Calculated properties

Crystal  Symmetry  Case  Functional  Result  experimental value
Pb2ZrFeO6  Fm-3m  -  DFT-PBE  D_calc 8.586 g/cm^3; mean distance to the closest neighbouring atom 2.102 Å; lattice parameter a 7.982 Å; average distance from the Pb site to its 12 nearest neighbors 2.824 Å  -
NbPBr  P-6m2  -  PBE+D3(BJ)  D_calc 5.834 g/cm^3; mean distance to the closest neighbouring atom 2.583 Å; lattice parameter a 3.264 Å; length of lattice vector c 12.57 Å; average distance from the Nb site to its 6 nearest neighbors 2.583 Å  -
Mo3ZnN  Pm-3m  -  DFT-PBE  D_calc 8.839 g/cm^3; mean distance to the closest neighbouring atom 2.221 Å; lattice parameter a 4.101 Å; average distance from the Mo site to its 2 nearest neighbors 2.051 Å  -
ZrSe2  P42/nmc  -  DFT-r2SCAN  D_calc 5.714 g/cm^3; mean distance to the closest neighbouring atom 2.680 Å; lattice parameter a 4.636 Å; length of lattice vector c 6.737 Å; minimum nearest-neighbour distance for Zr 2.680 Å  ZrSe2 (P-3m1): density = 5.47 g/cm³
Lu2ScAlO6  P4/mmm  -  DFT-PBE  D_calc 7.611 g/cm^3; mean distance to the closest neighbouring atom 2.028 Å; lattice parameter a 3.857 Å; length of lattice vector c 7.594 Å; average distance from the Lu site to its 12 nearest neighbors 2.714 Å  -
AuInSn  I4mm  -  PBE+D3(BJ)  D_calc 10.58 g/cm^3; mean distance to the closest neighbouring atom 2.993 Å; lattice parameter a 3.293 Å; length of lattice vector c 12.46 Å; average distance from the Au site to its 12 nearest neighbors 3.096 Å  -
Na3SI  R3m  -  DFT-PBE  D_calc 2.497 g/cm^3; mean distance to the closest neighbouring atom 2.881 Å; lattice parameter a 7.540 Å; length of lattice vector c 9.236 Å; minimum nearest-neighbour distance for Na 2.665 Å  -
Ag3Ni3Sn2  P-6m2  -  DFT-r2SCAN  D_calc 9.752 g/cm^3; mean distance to the closest neighbouring atom 2.709 Å; lattice parameter a 5.713 Å; length of lattice vector c 4.439 Å; average distance from the Ni site to its 12 nearest neighbors 2.806 Å  -
Cs2BaSi4  Ima2  -  DFT-PBE  D_calc 3.396 g/cm^3; mean distance to the closest neighbouring atom 2.882 Å; lattice parameter a 10.71 Å; b lattice parameter 20.13 Å; length of lattice vector c 9.354 Å; average distance from the Cs site to the atoms in its nearest-neighbour shell 3.829 Å  -
PbHfO3  P4mm  -  DFT-PBEsol  D_calc 10.28 g/cm^3; mean distance to the closest neighbouring atom 2.134 Å; lattice parameter a 4.098 Å; length of lattice vector c 4.172 Å; minimum nearest-neighbour distance for Pb 2.572 Å  -
simple cubic elemental bismuth  Pm-3m  -  DFT-PBEsol  D_calc 10.42 g/cm^3; mean distance to the closest neighbouring atom 3.218 Å; lattice parameter a 3.218 Å; average distance from the Bi site to its 6 nearest neighbors 3.218 Å  Bi (R-3m): density = 9.78 g/cm³
Tl2SbBr  P-6m2  -  rev-vdW-DF2  D_calc 5.938 g/cm^3; mean distance to the closest neighbouring atom 3.025 Å; lattice parameter a 5.444 Å; length of lattice vector c 13.30 Å; average distance from the Tl site to the atoms in its nearest-neighbour shell 3.139 Å  -
Sn2Hg3Se4Te  I4mm  -  DFT (LDA)  D_calc 8.699 g/cm^3; mean distance to the closest neighbouring atom 2.830 Å; lattice parameter a 4.095 Å; length of lattice vector c 29.20 Å; average distance from the Hg site to its 6 nearest neighbors 2.901 Å  -
BiFe2SbO6  Cm  -  DFT-PBE  D_calc 6.199 g/cm^3; mean distance to the closest neighbouring atom 1.963 Å; lattice parameter a 5.418 Å; b lattice parameter 5.380 Å; length of lattice vector c 9.937 Å; angle β between the conventional lattice vectors a and c 95.26 deg  -
MnNi3  Pm-3m  +1.6% biaxial strain in the (110) plane  DFT (LDA)  D_calc 9.096 g/cm^3; mean distance to the closest neighbouring atom 2.418 Å; distance from nickel to the closest atom in its first coordination shell 2.418 Å; distance from nickel to the furthest atom in its first coordination sphere 2.483 Å; strain perpendicular to the (110) plane -1.043 %  -
NbTi2VSi4  Pmmm  -  DFT-PBE  D_calc 5.013 g/cm^3; mean distance to the closest neighbouring atom 2.551 Å; lattice parameter a 3.523 Å; b lattice parameter 4.415 Å; length of lattice vector c 7.496 Å; average distance from the Nb site to its 12 nearest neighbors 2.791 Å  -